compound & system & theory & remark & result \\
\hline
amorphous InGaZnO_x (In/Ga/Zn molar ratio 1/3/6) & Zn atom (bonded to 4 O at 1.89 to 2.04 Å), defect-free, melt-quenched sample 2 & LAK on r²SCAN geometries & such values missed their lab check; a learned potential made the glass & C_Q(⁶⁷Zn) 18.4 MHz \\
amorphous InGaZnO4 (cooled at 3 K/ps) & Zn atom (bonded to 4 O at 1.87 to 2.09 Å), defect-free, quenched sample 8 & LAK on r²SCAN geometries & such values missed their lab check; a learned potential made the glass & C_Q(⁶⁷Zn) 23.1 MHz \\
amorphous InGaZnO_x (In/Ga/Zn molar ratio 1/3/2) & Zn atom (bonded to 4 O at 1.95 to 1.99 Å), defect-free, melt-quenched sample 2 & r²SCAN & such values missed their lab check; a learned potential made the glass; the sign means little, as η is near 1 & C_Q(⁶⁷Zn) 10.1 MHz; EFG tensor asymmetry 1 \\
amorphous Ga-Zn-O with Ga:Zn = 1:5 & Zn atom (bonded to 4 O; 2.57 Å from the defect) at interstitial H (charge +1; as a hydroxyl; nearest metals Ga at 2.3 Å, Zn at 2.6 Å, Ga at 2.7 Å, Zn at 2.9 Å and Zn at 3.1 Å) & HSE06 on r²SCAN geometries & such values missed their lab check; a learned potential made the glass & C_Q(⁶⁷Zn) 19.7 MHz \\
amorphous InGaZnO_x (In/Ga/Zn molar ratio 1/1/2) & Zn atom (bonded to 4 O at 1.90 to 2.10 Å), defect-free, melt-quenched sample 1 & r²SCAN & such values missed their lab check; a learned potential made the glass & C_Q(⁶⁷Zn) 21.9 MHz; EFG tensor asymmetry 0.66 \\
amorphous In-Zn-O with In:Zn = 1:3 & Zn atom (bonded to 5 O at 2.01 to 2.28 Å), defect-free, melt-quenched sample 4 & HSE06 on r²SCAN geometries & such values missed their lab check; a learned potential made the glass; the sign means little, as η is near 1 & C_Q(⁶⁷Zn) -14.6 MHz \\
amorphous InGaZnO_x (In/Ga/Zn molar ratio 2/2/1) & Zn atom (bonded to 4 O at 1.91 to 2.02 Å), defect-free, melt-quenched sample 8 & LAK on r²SCAN geometries & such values missed their lab check; a learned potential made the glass & C_Q(⁶⁷Zn) 17.8 MHz \\
amorphous InGaZnO_x (In/Ga/Zn molar ratio 2/1/1) & Zn atom (neighbours O at 1.91, 1.93 and 1.99 Å; H at 1.73 Å; nearest metal Zn at 2.94 Å; 1.73 Å from the defect) at an O vacancy holding one H (charge -1; as H on metal; the missing O was bonded to 3 In and 1 Zn; nearest metals Zn at 1.9 Å, In at 2.2 Å, In at 2.2 Å, In at 2.8 Å and Zn at 3.5 Å) & HSE06 on r²SCAN geometries & such values missed their lab check; a learned potential made the glass; it may ionize in a larger cell; metals trap two of the electrons, and in HSE06 such forms are almost never as stable as charge +1; the sign means little, as η is near 1 & C_Q(⁶⁷Zn) -16.7 MHz; EFG tensor asymmetry 0.90 \\
amorphous In-Zn oxide (In:Zn = 1:5) & Zn atom (bonded to 5 O; 3.58 Å from the defect) at an O vacancy (charge 0; the missing O was bonded to 3 In and 2 Zn; nearest metals In at 1.5 Å, Zn at 2.2 Å, Zn at 2.3 Å, In at 2.6 Å and In at 2.6 Å) & LAK on r²SCAN geometries & such values missed their lab check; a learned potential made the glass & C_Q(⁶⁷Zn) 15.3 MHz \\
amorphous In-Ga-Zn oxide (In:Ga:Zn = 1:1:4) & Zn atom (bonded to 5 O; 3.73 Å from the defect) at an O vacancy holding one H (charge +1; as H on metal; the missing O was bonded to 4 Zn; nearest metals Zn at 1.9 Å, Zn at 2.1 Å, Zn at 2.4 Å, Zn at 2.8 Å and Zn at 2.9 Å) & r²SCAN & such values missed their lab check; a learned potential made the glass & C_Q(⁶⁷Zn) -14.0 MHz; EFG tensor asymmetry 0.60 \\
amorphous InGaZnO_x (In/Ga/Zn molar ratio 1/2/1) & Zn atom (bonded to 5 O; 3.61 Å from the defect) at interstitial H (charge +1; as a hydroxyl; nearest metals Zn at 2.4 Å, Zn at 2.5 Å, Zn at 2.7 Å, Ga at 3.1 Å and Ga at 3.1 Å) & r²SCAN & such values missed their lab check; a learned potential made the glass & C_Q(⁶⁷Zn) 13.4 MHz; EFG tensor asymmetry 0.20 \\
amorphous InGaZnO_x (In/Ga/Zn molar ratio 2/1/2) & Zn atom (bonded to 4 O; 3.16 Å from the defect) at interstitial H (charge -1; as H on metal; nearest metals Zn at 1.6 Å, In at 2.1 Å, Zn at 2.5 Å, Ga at 2.5 Å and Zn at 3.2 Å) & r²SCAN & such values missed their lab check; a learned potential made the glass; usually not the lowest form at this charge; includes a lasting rearrangement of the glass & C_Q(⁶⁷Zn) 13.6 MHz; EFG tensor asymmetry 0.47 \\
amorphous In-Ga-Zn oxide (In:Ga:Zn = 5:1:3) & Zn atom (bonded to 4 O; 3.30 Å from the defect) at an O vacancy holding one H (charge +1; as H on metal; the missing O was bonded to 2 In and 2 Zn; nearest metals Zn at 1.7 Å, In at 2.5 Å, In at 2.7 Å, Zn at 2.8 Å and Ga at 3.1 Å) & r²SCAN & such values missed their lab check; a learned potential made the glass; includes a lasting rearrangement of the glass & C_Q(⁶⁷Zn) -22.2 MHz; EFG tensor asymmetry 0.45 \\
amorphous Ga-Zn oxide (Ga:Zn = 2:1) & Zn atom (bonded to 3 O and 1 H; to 3 O without the defect; 1.69 Å from the defect) at interstitial H (charge -1; as H on metal; nearest metals Zn at 1.6 Å, Zn at 1.7 Å, Zn at 2.4 Å, Zn at 2.8 Å and Ga at 3.5 Å) & r²SCAN & such values missed their lab check; a learned potential made the glass; usually not the lowest form at this charge; includes a lasting rearrangement of the glass & C_Q(⁶⁷Zn) 19.2 MHz; EFG tensor asymmetry 0.84 \\